Q: What does PBEsol give for trigonal kalsilite (AlKO4Si) (-3% (0001) biaxial strain)?
A: The min. optical phonon freq. at Γ (imag. as negative) is 41.12 1/cm, the average electronic part of the relative permittivity is 2.532, the orientationally averaged refractive index in the long-wavelength limit is 1.591 and the extraordinary minus ordinary refractive index is 0.007.
Measurements on unstrained AlKO4Si (kaliophilite) find a refractive index of 1.532 (at 589 nm, single tabulated index). Measurements on unstrained AlKO4Si (kalsilite, P63) find a size of the birefringence of 0.005 (at 589 nm).

Task: estimate the PET-OMat-S (machine-learned potential) result for trigonal Ni5Pt3Si4 (space group P3m1).
Answer: min. optical phonon freq. at Γ (imag. as negative) 47.92 1/cm

Q: What does PBEsol give for trigonal AlGaN3Sc (space group P3m1)?
A: The min. optical phonon freq. at Γ (imag. as negative) is 96.51 1/cm.

Task: estimate the PET-MAD-S 1.6 (machine-learned potential) result for rhombohedral I2KNa (space group R-3m) ((0001) in-plane biaxial strain of +3%, no out-of-plane cell relaxation).
Answer: min. optical phonon freq. at Γ (imag. as negative) 47.99 1/cm